1. trigonal Sr₂TeI₂ (P3̄m1), T/K = 300: r2SCAN+rVV10 frequency at 50% cumulative lattice thermal conductivity for 100 nm grains 38 cm-1, frequency at 90% cumulative lattice thermal conductivity for 100 nm grains 86 cm-1
2. rhombohedral MgNiF₆ (R3̄), T/K = 600: r2SCAN+U frequency at 50% cumulative lattice thermal conductivity for 100 nm grains 82 cm-1, frequency at 90% cumulative lattice thermal conductivity for 100 nm grains 285 cm-1
3. monoclinic Sr₆AlIr₂O₁₂ (C2/m), T/K = 600: DFT (r2SCAN) frequency at 50% cumulative lattice thermal conductivity for 100 nm grains 66 cm-1, frequency at 90% cumulative lattice thermal conductivity for 100 nm grains 225 cm-1
4. LaAuO3 (P21/m), at 300 K: DFT (r2SCAN) frequency at 50% cumulative lattice thermal conductivity for 100 nm grains 71 cm-1, frequency at 90% cumulative lattice thermal conductivity for 100 nm grains 178 cm-1
5. monoclinic Ba₆TeSe₃S₂ (C2/m), T/K = 600: r2SCAN+rVV10 frequency at 50% cumulative lattice thermal conductivity for 100 nm grains 45 cm-1, frequency at 90% cumulative lattice thermal conductivity for 100 nm grains 86 cm-1
6. tetragonal Zr₄O₅N₂ (I4cm), T/K = 600: DFT (r2SCAN) frequency at 50% cumulative lattice thermal conductivity for 100 nm grains 72 cm-1, frequency at 90% cumulative lattice thermal conductivity for 100 nm grains 243 cm-1
7. cubic Na₃Co(CO₃)₂Cl (Fd3̄), T/K = 300: r2SCAN+U frequency at 50% cumulative lattice thermal conductivity for 100 nm grains 50 cm-1, frequency at 90% cumulative lattice thermal conductivity for 100 nm grains 152 cm-1
8. tetragonal CuInSiSe₄ (I4̄), T/K = 300: r2SCAN+rVV10 frequency at 50% cumulative lattice thermal conductivity for 100 nm grains 40 cm-1, frequency at 90% cumulative lattice thermal conductivity for 100 nm grains 69 cm-1
9. monoclinic Li₂ZnGeO₄ (Pc), T/K = 600: DFT (r2SCAN) frequency at 50% cumulative lattice thermal conductivity for 100 nm grains 72 cm-1, frequency at 90% cumulative lattice thermal conductivity for 100 nm grains 176 cm-1
10. cubic CuMnCr₄S₈ (F4̄3m), T/K = 600: DFT (r2SCAN) frequency at 50% cumulative lattice thermal conductivity for 100 nm grains 70 cm-1, frequency at 90% cumulative lattice thermal conductivity for 100 nm grains 159 cm-1
11. rhombohedral CaIn₂As₂ (R3̄m), T/K = 600: r2SCAN+rVV10 frequency at 50% cumulative lattice thermal conductivity for 100 nm grains 53 cm-1, frequency at 90% cumulative lattice thermal conductivity for 100 nm grains 142 cm-1
12. orthorhombic Cu₂HgGeSe₂S₂ (Fmm2), T/K = 300: DFT (r2SCAN) frequency at 50% cumulative lattice thermal conductivity for 100 nm grains 44 cm-1, frequency at 90% cumulative lattice thermal conductivity for 100 nm grains 102 cm-1
13. LiSrN (P42/mmc), at 600 K: DFT (r2SCAN) frequency at 50% cumulative lattice thermal conductivity for 100 nm grains 94 cm-1, frequency at 90% cumulative lattice thermal conductivity for 100 nm grains 325 cm-1
14. tetragonal LiSiBO₄ (I4̄), T/K = 600: DFT (r2SCAN) frequency at 50% cumulative lattice thermal conductivity for 100 nm grains 164 cm-1, frequency at 90% cumulative lattice thermal conductivity for 100 nm grains 373 cm-1
15. monoclinic PtTe₂F (C2/m), T/K = 300: r2SCAN+rVV10 frequency at 50% cumulative lattice thermal conductivity for 100 nm grains 54 cm-1, frequency at 90% cumulative lattice thermal conductivity for 100 nm grains 96 cm-1
16. monoclinic Sr₂YSbO₆ (P2₁/c), T/K = 600: DFT (r2SCAN) frequency at 50% cumulative lattice thermal conductivity for 100 nm grains 66 cm-1, frequency at 90% cumulative lattice thermal conductivity for 100 nm grains 253 cm-1